DFT results

Compound, Space group, Method, Remark, Net magnetic moment [μB/atom]
NaCl-type scandium antimonide, -, r²SCAN, -, 0.0
cubic MgSrBaTeO6, F-43m, r2SCANh, -, 0.0
YCrTeO6, P-31c, r²SCAN, -, 0.0
orthorhombic SnCu2Th2, Cmmm, r2SCAN+rVV10, -, 0.0
tetragonal BeCu2GeS4, I-4, r²SCAN, -, 0.0
Rh3Ga, I4/mmm, r²SCAN, -, 0.0
orthorhombic cobalt phosphosulfide, Pbca, r²SCAN, -, 0.0
orthorhombic Ag2Ba2O5, Pna2_1, r2SCAN+U+rVV10, -, 0.0
alpha-aluminum fluoride, R-3c, r²SCAN, -, 0.0
chalcopyrite CdSnAs2, I-42d, r²SCAN, -, 0.0
Zn4CoO5, P3m1, r2SCAN+U, -, 0.0
triclinic copper metavanadate, P-1, HSE, the magnetic order is undecided, 0.1
orthorhombic Pd4Ca3P4, Pmmm, r²SCAN, -, 0.0
AlSiCN, Pmn21, r²SCAN, -, 0.0
tetragonal MoMgSc, P4/nmm, r²SCAN, -, 0.0
barite-type CaSO4, Pnma, r²SCAN, -, 0.0
cubic In4Tm3Li, Im-3m, r²SCAN, 4f moments left out, 0.0
orthorhombic Ga5Co6Cr, Cmmm, r²SCAN, -, 0.0
rhombohedral GaFe9, R-3m, r²SCAN, -, 2.3
CaBi6V4O20, P-1, HSE, -, 0.0
tetragonal Ba5OS4, I4, r²SCAN, -, 0.0
cubic ruthenium tetroxide, -, r2SCAN+rVV10, -, 0.0
Bi2Ge2S5, P-3m1, r2SCAN+D4, -, 0.0
orthorhombic Al2Cu9Y3, Immm, r²SCAN, -, 0.0